| Formula | System | Theory | Remark | Transition-state energy relative to the adsorbed state [eV] | E_TS − E(separated reactants) [eV] | Backward barrier from the adsorbed products [eV] | max(E_j − E_i) over all states i and later states j of the reaction path, including the desorbed state [eV] |
|---|---|---|---|---|---|---|---|
| amorphous SiO2 with 4.1 OH per nm² | reaction O-H* + SiMe3(OMe) → O-SiMe2(OMe)* + CH4 (first ligand exchange), 1.45 nm² cell | rev-vdW-DF2//r2SCAN+rVV10 | r2SCAN+rVV10 missed its lab check on barriers; a higher saddle may lie on the way; one patch of a glass that a learned potential made; the reference surface relaxed to a lower form | 1.69 | 0.73 | 2.52 | 1.69 |